| Formula | Symmetry | Case | Theory | γ_surf [J/m^2] |
|---|---|---|---|---|
| VNiGe | Pnma | (010) surface, 7.2 Å film | GGA-PBEsol | 2.4 |